PBEsol gives Y6NbSe12 in R-3, rhombohedral a density of states within about 0.4 eV of the Fermi level of 0.456 states/eV per atom, a shear modulus (Hill average) of 11.81 GPa, a Young's modulus (Hill average) of 33.16 GPa, an elastic constant C11 of 81.23 GPa, an elastic constant C12 of 58.56 GPa and an elastic constant C13 of 38.93 GPa.